When Y on In's site in InAl3As4 [P-43m] (an ordered alloy) is calculated with DFT-HSE06, the only stable charge state is 0.00 e.

When interstitial K in cristobalite-like GeSe2 [I-42d] is calculated with DD-RSH-CAM (remark: a lower state may be missing; the carriers may be the host's own; a further charge may be stable; this method missed its lab check), the only stable charge state is 1 e.